r2SCAN+D3(BJ)-ATM gives ScSb3Se4TeS (Pm) an electron effective mass of 0.45 m₀.

LDA gives ScIn2AlN4 (R-3m) an electron effective mass of 0.48 m₀.

LDA gives MgSiO3 (C2/m) an electron effective mass of 0.43 m₀.

LDA predicts that ordered Li2S0.5Se0.5 (P4/mmm) has an electron effective mass of 0.37 m₀.